According to DFT (r2SCAN), interstitial H in TiSi2 (Fddd) (most stable site, H next to 2 Si and 2 Ti) has a d_min(H-Si) of 1.79 Å, a d_min(H-Ti) of 1.83 Å and a separation of the hydrogen atom from the closest ideal H-neighboring silicon lattice site of 1.62 Å.